1. Ru2Al3Ga (C2, monoclinic): hybrid DFT (HSE06) (remark: doubtful: two programs disagree under PBEsol) energy of mixing ΔE_mix (reference states: RuAl2 and RuGa2, both in space group Fddd) -5.813 meV atom⁻¹